PBE run on LaPd2 in P6/mmm finished: density of states within about 0.2 eV of the Fermi level = 0.619 states/eV per atom, mean Fermi velocity = 4.288 10⁵ m/s
LDA run on SrRu2P2 in I4/mmm finished: density of states within about 0.2 eV of the Fermi level = 0.323 states/eV per atom
LDA run on Cu3Au-type TaIr3 finished: density of states within about 0.2 eV of the Fermi level = 0.361 states/eV per atom, mean Fermi velocity = 6.238 10⁵ m/s
r2SCAN run on Ag in Fm-3m, at 3 GPa (remark: doubtful) finished: density of states within about 0.2 eV of the Fermi level = 0.253 states/eV per atom